Calculated properties

RPBE//rev-vdW-DF2 gives the decomposition of surface-bound PFO to surface-bound PF and oxygen adatom on Ir(111) a transition-state energy relative to the adsorbed reactant of 1.69 eV.

r²SCAN gives V_Ru-V_Al divacancy in Al3 Ru2 in I4/mmm (remark: not checked against measurements; uses lower magnetic states in which it wasn't relaxed) a saddle-point volume minus initial-state volume for a basal-plane jump of 1.1 Å³, a ν* (Vineyard), ⊥ c of 7.1 THz and a magnitude of the imaginary frequency at the saddle point for basal-plane migration of 2.8 THz.

optB88-vdW//r²SCAN+rVV10 predicts that the reaction Hf(NEtMe)4 → Hf(NEtMe)3* + NEtMe* (Hf(NEtMe)4 = tetrakis(ethylmethylamido)hafnium) at a full inhibitor layer of butylphosphonic acid (bound by BuPO3H2 → PC4H10O3* + ½ H2; 5.4 per nm²) on bare W(110) (1.48 nm² cell) (remark: not checked against measurements; a surface atom is drawn up, over an unknown barrier; its electronic state is in doubt; the inhibitors move aside, over an unknown barrier; the top may be a constrained point on the way into the layer) has a transition-state energy relative to the separated reactants of 8.70 eV and a shift of the transition-state energy by the inhibitor, inhibited less uninhibited surface, each at its best site of 11.38 eV.

r²SCAN on r²SCAN+rVV10 geometries predicts that an F atom (bonded to Si of the surface) of reacted NF3 (split into F2N (on Si) and F (on Si)) on hydrogen-passivated Si(111) surface with one H per outermost Si atom (adsorbate coverage of 0.87 per nm²) (remark: other products may be lower) has a F Bader charge (ground state) of -0.85 e, a net Bader charge of the core-ionized fluorine atom, core-hole charge included of -0.05 e and an adsorbate Bader electron gain in the core-hole state (overstates charge transfer) of 0.16.

r²SCAN predicts that B4 Co1 Sc1 in Pbam (with b the longest axis and c the shortest) has an a of 5.757 angstrom, a cell length b of 11.143 angstrom and a c of 3.203 angstrom.

HSE gives wurtzite Ga₀.₇₅Sc₀.₂₅N alloyed with Al at 8.33% of the cation sites (fully relaxed, single Ga₃₂Sc₁₂Al₄N₄₈ SQS, single domain) (remark: the same calculation in r2SCAN+rVV10 missed its lab check) a piezoelectric coefficient d33 of 8.8 pm/V, a piezoelectric coefficient d31 of -3.5 pm/V, a piezoelectric coefficient d15 of -2.9 pm/V and a d33,f (clamped film, along c) of 5.70 pm/V.

r²SCAN+rVV10 predicts that the reaction [C2H3O2]* + Ru(cymene)(chd) → [C2H3O2]Ru(cymene)* + chd (Ru(cymene)(chd) = (1,3-cyclohexadiene)(p-cymene)ruthenium) at a full inhibitor layer of acetic acid (bound by AcOH + NH2* → C2H3O2* + NH3; 4.3 per nm²) on a-Si₃N₄ with 4.3 NH₂/nm² and 4.3 NH/nm² (A = 1.16 nm² per cell) (remark: not checked against measurements; its edge-sharing tetrahedra may be unusually reactive; one patch of a glass that a learned potential made; the slab has a lower form) has a net reaction energy with reactants and products at infinite separation of 2.32 eV.

rev-vdW-DF2 gives Co(CH3NC(CH3)NCH2)(Me-amd) adsorbed on Co(0001) (Me-amd: N,N'-dimethylacetamidinate) (remark: this method missed its lab check) a ΔE_form (ref. Co(s), CH₄(g), NH₃(g), H₂(g)) of 7.67 eV.

HSE predicts that ruthenium incorporated on the aluminum sublattice in aluminum arsenide (AlAs) (remark: less sure for a partly filled d or f shell) has a transition level ε(1+/0) measured from the VBM of 0.88 eV, a transition level ε(1+/0) measured down from the CBM of 1.21 eV, a transition level ε(0/1-) measured from the VBM of 1.50 eV and a transition level ε(0/1-) measured down from the CBM of 0.59 eV.

LC-ωPBE-D3(BJ)/SMD//B3LYP-D4 gives the aqueous cleavage of the Hf-O bond of Hf(OH)3-OTi(OH)3 (a cluster model of doped or mixed HfO2) by acid hydrolysis with H3O⁺ (3 additional explicit water molecules, 1 M etchant, hydrolysis) (remark: this method missed its lab check; includes the metal's uptake of water; the metal may hold too few waters; forms with a further bridge, which can be much lower, were left out) a G_rel of the reactant complex (RC) at 25 °C, with the infinitely separated reactants set to zero of -70.9 kJ mol⁻¹, a Gibbs free energy of activation for Hf–O bond cleavage at 25 °C relative to the separated reactants of 5.6 kJ mol⁻¹ and a Gibbs free energy of the product complex relative to the separated reactants at 25 °C of -46.9 kJ mol⁻¹.

r²SCAN ΔSCF on r²SCAN+rVV10 geometries predicts that an O atom (bonded to Mo) of intact adsorbed MoO2Cl2 on (1̄11)-oriented monoclinic HfO₂ after surface hydroxylation (2.3 × 10¹⁴ terminal and 2.3 × 10¹⁴ bridging OH groups/cm²) (adsorbate coverage of 0.76 per nm²) (remark: not checked against measurements) has an O 1s binding energy shift relative to O bonded to Mo in gas-phase MoO₂Cl₂ of -2.44 eV, a ΔBE_initial(O 1s) vs. O bonded to Mo in MoO₂Cl₂(g) of -0.87 eV and a final-state relaxation contribution to the O 1s chemical shift from oxygen bonded to molybdenum in the free MoO₂Cl₂ molecule of -1.57 eV.

GGA-PBEsol gives polar orthorhombic (Pca21) HfO₂ with Fe on 12.5% of the cation sites and compensating vacancies on 3.12% of the O sites (unstressed, disorder represented by a single Hf₂₈Fe₄O₆₂ quasirandom cell) (remark: the gap is narrow, which makes responses unsure) a mean static dielectric constant at fixed strain of 25.1, a static relative permittivity ε_r along the long axis a at constant strain of 21.4, a clamped static relative permittivity along b of 25.3 and a clamped static relative permittivity along the polar axis c of 28.4.

LDA predicts that Ca-Ge codoped zincblende AlN with 12.5% and 12.5% of the cations replaced, respectively (unstressed, disorder represented by a single Al₃₆Ca₆Ge₆N₄₈ quasirandom cell) (remark: not checked against measurements) has a lattice constant a of 4.448 angstrom.

a collision-limit estimate on CCSD(T)//PBE0-D3(BJ) predicts that the gas-phase reaction BiMe2 → BiMe + Me (remark: not checked against measurements) has a log10 of the upper-bound first-order rate constant (s⁻¹) in the high-pressure limit at 200 °C of -1.0, a log10 of the upper-bound first-order rate constant (s⁻¹) in the high-pressure limit at 300 °C of 2.1 and a log10 of the upper-bound first-order rate constant (s⁻¹) in the high-pressure limit at 400 °C of 4.4.

r²SCAN+rVV10 predicts that a freestanding (101)-oriented rutile TiO₂ (P42/mnm) film 6 cation layers thick (2×1 surface supercell (50 Å²), each surface carrying 2 substitutional NH on O sites) (remark: not checked against measurements) has a mean cation–NH bond distance for 2-fold coordinated NH at the surface of 1.91 angstrom, an average Bader charge of surface NH bonded to 2 cations of -0.92 e, an avg. bond length of surface O (CN = 2) of 1.83 angstrom, an average q_Bader of surface O bound to 2 cations of -1.07 e, an avg. bond length of surface O (CN = 3) of 1.96 angstrom and an average q_Bader of surface O bound to 3 cations of -1.19 e.

HSE06 + Boltzmann transport with a constant mean free path predicts that As1 Pt1 Sr1 in P6₃/mmc (structure optimized with r2SCAN) (remark: the same calculation in r2SCAN missed its lab check; so anisotropic that a polycrystal's value can lie far from the mean) has an ordinary R_H (B ∥ a, B → 0, 295 K) of 5.88 ×10⁻¹⁰ m³/C, a low-field ordinary R_H (295 K, H ∥ c) of 5.11 ×10⁻¹⁰ m³/C and an orientation-averaged normal Hall coefficient at 295 K (low field, negative for n-type conduction) of 5.62 ×10⁻¹⁰ m³/C.